AuAl2 [Fm-3m], Y on Au's site, rich limits set by the pure elements or spontaneous vacancies, ignoring other compounds by PBEsol on r2SCAN geometries (remark: not checked against measurements) -> Y impurity formation energy in the Au-rich limit, referenced to bulk Y 3.02 eV, Y impurity formation energy in the Al-rich limit, referenced to bulk Y 1.66 eV
amorphous SiO2 with a surface fluorine density of 4.1 nm⁻², C atom (bonded to 3 H and C; one of 3 alike) of intact adsorbed (3-aminopropyl)triethoxysilane, coverage = 0.69/nm2 by HSE06 ΔSCF on r2SCAN+rVV10 geometries (remark: its lab check passed, but had no case like this; one small patch, and a learned potential made the glass; the surface is metastable, as it has a lower form) -> EB(C 1s) (adsorbate-free surface E_vac = 0, calibrated to one experimental line) 290.97 eV
hydroxylated monoclinic HfO2(-111), with 2.3 terminal OH and 2.3 bridging OH per nm², reaction O-H* + Si(OEt)4 → O-Si(OEt)3* + EtOH (first ligand exchange), 1.31 nm² cell by r2SCAN+rVV10 (remark: this method missed its lab check on barriers; the path ends above the lowest product, and the step's own rise may be far lower) -> maximum uphill energy along the full pathway through desorption, from any state to any later one 0.94 eV
reaction SiH3CH3* → CH3* + SiH3* on Si-terminated NiSi2(111) precovered with 5.2 CH3 per nm², slab area 1.15 × 10⁻¹⁴ cm² per cell by harmonic transition-state theory on RPBE//rev-vdW-DF2 -> log10 of the reverse rate coefficient in s⁻¹ per surface site at 300 °C, for unit coverages of the reacting species -6.1, log10 of the reactive uptake coefficient at 300 °C, excluding site blocking by the layer -26.5
Hf diffusion along the coincidence interface of Ru(0001) with Ti-terminated TiN(111), matched at 16:13 surface cells, rotated by 13.9°, TiN strained by 0.3% and 0.3% by r²SCAN (remark: this method missed its lab check; an idealized interface) -> migration energy of the Hf–vacancy pair on Ru sites along [2-1-10] 2.61 eV, migration energy of the Hf–vacancy pair on Ru sites along [01-10] 2.61 eV
free-standing (001) slab of antipolar orthorhombic (Pbca) ZrO2 with 6 cation layers, reference cell for hkl: 10.1 × 5.3 × 5.1 Å, O → NH substitutions per face: 2 per 53 Å² by PBEsol on r2SCAN+rVV10 geometries (remark: not checked against measurements) -> surface energy (mean of both faces, relative to the crystal and free NH3 and H2O at 0 K) 2.27 J/m2, energy above the monoclinic bulk (space group P21/c), with NH3 and H2O referenced to the free molecules at 0 K 667.9 meV per cation, energy of the uncleaved crystal above the bulk monoclinic phase (space group P21/c) 41.0 meV per cation
reaction Rh(EtCp)* + O* → Rh* + cyclo[C(CH2CH3)(O)CHCHCHCH]* on Rh(211) by harmonic transition-state theory on optB88-vdW//rev-vdW-DF2 (remark: the same calculation in rev-vdW-DF2 missed its lab check on barriers; an adsorbate's ring lies on the surface, and has nearly left its metal; the saddle is only one stage's, and another may be higher; DFT didn't follow the whole path) -> log10 of the forward rate constant in site⁻¹ s⁻¹ at 200 °C and unit coverages -10.1, log10 of the forward rate constant in site⁻¹ s⁻¹ at 300 °C and unit coverages -6.2, log10 of the forward rate constant in site⁻¹ s⁻¹ at 400 °C and unit coverages -3.5
indium(III) phosphide, C substituting for P paired with P on the In site, charge -1, atom: In with 1 C at 2.32 Å and 3 P at 2.58 to 2.59 Å, 2.3 Å from the defect by HSE06 ΔSCF on r2SCAN geometries (remark: such values missed their lab check, which had only other elements; one k-point can split like atoms by about 0.3 eV) -> ΔBE(In 3d) vs. defect-free bulk -0.12 eV
dinickel silicide [Pnma, #62], W substituting for Ni, lowest-energy inequivalent site by optB86b-vdW on r2SCAN geometries (remark: not checked against measurements) -> dissolution energy of W with elemental bulk W and Ni as reference states 1.45 eV
reaction Ti(N(CH3)2)2Cl2* → Ti(N(CH3)2)2Cl* + Cl* on Al-terminated γ-TiAl(110) precovered with 7.3 Cl per nm², slab area 1.37 × 10⁻¹⁴ cm² per cell by RPBE//rev-vdW-DF2 (remark: the surface itself rearranges; the layer rearranges into a lower form than its reference; the layer has a lower arrangement that the search missed; the saddle has no imaginary mode on a rigid slab; counts from the reactant's rearranged layer; the top may be too high, as its layer is in a higher form than the reactant's; the search may have missed a lower arrangement of the layer; may include a further rebuilding of the surface; the layer is metastable; the reactant is unbound in this method, so this means little) -> forward activation barrier from the adsorbed reactant 2.78 eV
rhenium [P6_3/mmc, #194] by PBEsol on rescaled r2SCAN geometries -> bulk N(EF) 0.742 states/(eV atom)
bare β-Ga2O3(010), surface Ga atom (bonded to 5 O; 1.7 Å below the adsorbate-free surface's top heavy atom) beside reacted SiCl4 (split into Cl2Si (on O) and 2 × Cl (on Ga)), coverage 0.73 per nm² by PBEsol ΔSCF on r2SCAN+rVV10 geometries (remark: its lab check passed, but had no case like this; the surface is metastable, as it has a lower form; its calibration, in a metal, may not carry over; other products may be lower) -> EB(Ga 2p3/2) (adsorbate-free surface E_vac = 0, calibrated to one experimental line) 1123.69 eV
bare β-Si3N4 (0001) surface, C atom (bonded to 3 H and C; 2.6 Å above the adsorbate-free surface's top heavy atom) of intact adsorbed AlEt3, coverage = 0.67/nm2 by HSE06 ΔSCF on r2SCAN+rVV10 geometries (remark: its lab check passed, but had no case like this; the surface is metastable, as it has a lower form; at best metastable, as a reacted form is lower) -> EB(C 1s) (adsorbate-free surface E_vac = 0, calibrated to one experimental line) 290.91 eV
hydroxylated anatase TiO2(001), with 4.7 terminal OH per nm², Br atom (bonded to Hf, and to Ti of the surface; one of 4 alike) of intact adsorbed HfBr4, coverage 0.78 per nm² by HSE06 ΔSCF on r2SCAN+rVV10 geometries (remark: its lab check passed, but had no case like this; the real surface's full reconstruction is left out) -> EB(Br 3d5/2) (adsorbate-free surface E_vac = 0, calibrated to one experimental line) 74.21 eV
clean alpha-phase Al2O3(1-102) substrate after BCl3 adsorption, molecular adsorption, coverage 0.82 nm⁻² by rev-vdW-DF2//r2SCAN+rVV10 (remark: not checked against measurements) -> electronic adsorption energy ΔE_ads, exothermic negative -2.49 eV
GaAlSb2 [P-4m2, #115], Rh substituting for Al, atomically ordered alloy by G₀W₀@r2SCAN + r2SCAN+rVV10 relaxation energies (remark: spin-orbit coupling matters here, and is left out; less sure for a partly filled d or f shell; a lower state may be missing; not converged with the cell's size; not checked against measurements) -> acceptor level (0/−) above Ev 0.77 eV